First-principles data

At the HSE06 (partly with r²SCAN force constants) + T-matrix and Boltzmann transport level, O replacing C (O<sub>C</sub>) in zinc blende SiC (charge +1, 1 unpaired electron, no free-carrier scattering, 1e20 defects/cm³) (remark: the same calculation in r2SCAN missed its lab check on dopants that give free carriers; the defect's scattering is probably a little low; leaves out scattering by the defect's spin or reorientation) shows a lattice thermal conductivity at 300 K (free paths limited by boundaries to 20 nm) of 34.2 W/(m K), a lattice thermal conductivity at 300 K (free paths limited by boundaries to 100 nm) of 84.6 W/(m K) and a lattice thermal conductivity at 300 K (free paths limited by boundaries to 1000 nm) of 150 W/(m K).